We ran r2SCAN on TlHSeO4 (P21/m) and found that its volume is 15.4 Å³ per atom.

When BaMnSe3 (C2/c) is calculated with r2SCAN+rVV10, the volume is 25.1 Å³ per atom.

We ran r2SCAN on Ag6CaY2 (P6/mmm) and found that its volume is 22.4 Å³ per atom.

We ran r2SCAN on CoCuH6Na2 (P-3m1) and found that its volume is 10.1 Å³ per atom.

We ran r2SCAN on Al8Fe4Np (I4/mmm) and found that its volume is 14.7 Å³ per atom.

We ran r2SCAN on IrNSr (P4_2/mmc) and found that its volume is 18.6 Å³ per atom.

We ran r2SCAN+rVV10 on Mg6GaBi3 (Pbam) and found that its volume is 25.9 Å³ per atom.

When H6Li2Ni (Fm-3m) is calculated with r2SCAN, the volume is 7.2 Å³ per atom.

When Na3Pa2Se6Zr (C2/m) is calculated with r2SCAN, the volume is 25.0 Å³ per atom.

We ran r2SCAN on F6InKTl2 (P2_1/c) and found that its volume is 18.7 Å³ per atom.

When In2MgRh (Cmcm) is calculated with r2SCAN, the volume is 20.0 Å³ per atom.

When Ba4N4Pa (C2/m) is calculated with r2SCAN+rVV10, the volume is 25.6 Å³ per atom.